Within DFT (PBEsol), a sheet of Pt2Pd2Se4TeS3 (remark: doubtful) is found to have a CBM depth below vacuum of 4.13 eV.

Within DFT (PBE), cubic Al3Co (space group Pm-3m) is found to have a density of electronic states g(E) within roughly 0.2 eV on either side of the Fermi level of 0.373 states/eV per atom.

Within DFT (LDA), the (110) surface of rock-salt SrSe (space group Fm-3m) (11.0 Å film) is found to have an ionisation energy of 4.24 eV.

Within PW91, β-FeB (space group Pnma) is found to have a total magnetic moment per atom of 0.57 Bohr magnetons per atom. As measured, FeB (Pnma) has a saturation moment per atom of 0.56 μB (FeB type, bulk magnetic measurements).

Within optB86b-vdW, the (001) surface plane of tetragonal N2NbTi (space group I4_1/amd) (8.6 Å thick) is found to have a density of electronic states g(E) within roughly 0.2 eV on either side of the Fermi level of 0.488 states/eV per atom.

Within DFT (r2SCAN), Se incorporated on the S sublattice in hexagonal NbPbS2 (space group P6_3/mmc) (x_Se = 25%) (remark: doubtful) is found to have a density of electronic states g(E) within roughly 0.4 eV on either side of the Fermi level of 0.333 states/eV per atom.

An ultrathin sheet of tetragonal anhydrous lithium hydroxide (space group P4/nmm) (N = 4 layers) was studied in r2SCAN+D4, where its ionisation energy equals 5.20 eV.

Within RPBE, tetragonal GeSi5 (space group I-4m2) is found to have a computed band-gap energy of 0.59 eV.

Within PW91, orthorhombic BrK2PPb (space group Cmmm) (remark: doubtful: the k-mesh, or the interpolation on it, may be too coarse) is found to have a cell volume per atom of 36.7 Å³ per atom.

The (100) surface plane of monoclinic CoGePtSi (space group P2_1) (4.8 Å thick) was studied in DFT (LDA), where its density of electronic states g(E) within roughly 0.2 eV on either side of the Fermi level equals 0.771 states/eV per atom.

The (100) surface of FeB-type TiSi (space group Pnma) (9.7 Å film) was studied in DFT (PBEsol), where its work function equals 3.02 eV.

The (11-20) surface of Al2CTe (space group R3m) (12.7 Å film) was studied in HSEsol, where its ionisation energy equals 4.92 eV.